bare GaN(0001)-2×2 surface with Ga adatoms, neutral Y atom on Ga's site, A = 1.05 nm² per surface cell | HSE06-D3(BJ)//r2SCAN+rVV10 (remark: r2SCAN+rVV10 missed its lab check; includes a rearrangement of the surface; the dopant has lost some of that site's bonds) | segregation energy to the adatom position, referenced to the fifth layer (negative if favorable) 1.75 eV